InGeTe<sub>2</sub> in R-3m, no. 166, uniaxial [1-100] strain of +1%, laterally clamped by PET-OMat-S (machine-learned potential) (remark: without LO-TO splitting) -> highest phonon wavenumber at q = 0 (without LO–TO splitting) 150 cm⁻¹
MgSe2 in R-3m, +1.2% biaxial strain in the (0001) plane by PET-OMat-S (machine-learned potential) (remark: without LO-TO splitting) -> highest phonon wavenumber at q = 0 (without LO–TO splitting) 266 cm⁻¹
In<sub>4</sub>NP<sub>2</sub>Bi in Pmm2, no. 25 by r2SCAN (remark: doubtful: differences from other cells or methods may come from unequal k-meshes, smearings or other settings; without LO-TO splitting) -> highest phonon wavenumber at q = 0 (without LO–TO splitting) 393 cm⁻¹
Mg<sub>4</sub>ZnGa in P4/mmm, no. 123 by SevenNet-0 (machine-learned potential) (remark: without LO-TO splitting) -> highest phonon wavenumber at q = 0 (without LO–TO splitting) 200 cm⁻¹
NiAs-type AuSn, biaxially strained by -2.4% in the (0001) plane by vdW-DF (remark: without LO-TO splitting) -> highest phonon wavenumber at q = 0 (without LO–TO splitting) 122 cm⁻¹
Sn<sub>3</sub>S<sub>2</sub>Se<sub>2</sub>Te<sub>2</sub> in P3m1, no. 156 by r²SCAN+D3(BJ) (remark: without LO-TO splitting) -> highest phonon wavenumber at q = 0 (without LO–TO splitting) 300 cm⁻¹
SnGe<sub>8</sub>Pb<sub>3</sub> in Pmm2, no. 25, P = 1.5 GPa by PBEsol (remark: without LO-TO splitting) -> highest phonon wavenumber at q = 0 (without LO–TO splitting) 256 cm⁻¹
In<sub>3</sub>BP<sub>3</sub>Sb in P3m1, no. 156, using the Ga<sub>3</sub>BP<sub>3</sub>Sb cell parameters by r2SCAN (remark: without LO-TO splitting) -> highest phonon wavenumber at q = 0 (without LO–TO splitting) 620 cm⁻¹